Simulation summary

## GeO2 (I4_1/amd)
MACE-MPA-0 (machine-learned potential) results
total energy with respect to the rutile-type structure: 51.33 meV atom⁻¹

## MgH2 (Imma), initial structure: Imma
DFT-LDA results
total energy with respect to the rutile-type structure: 150.2 meV atom⁻¹

## anatase TiO2 (I4_1/amd)
GGA-PBE results
total energy with respect to the rutile-type structure: -27.54 meV atom⁻¹